{"compound": "isolated slab with 8 metal-atom layers built from bulk ferroelectric Pca21 Hf0.5Zr0.5O2 in the (011) orientation", "system": "polar axis: c, ordering: alternate Hf and Zr planes, adsorbate loading per face: 2 H2O per 37 Å²", "method": "r2SCAN+rVV10", "remark": "not checked against measurements; it may have no barrier to the lower form; only metastable", "mean bond length of O bound to 3 cations (at the polarization's positive face) [Å]": 2.11, "mean Bader charge of O bound to 3 cations (at the polarization's positive face) [e]": -1.31, "mean bond length of OH bound to 1 cation (at the polarization's positive face) [Å]": 2.07, "mean Bader charge of OH bound to 1 cation (at the polarization's positive face) [e]": -0.70, "mean bond length of OH bound to 2 cations (at the polarization's positive face) [Å]": 2.21, "mean Bader charge of OH bound to 2 cations (at the polarization's positive face) [e]": -0.72}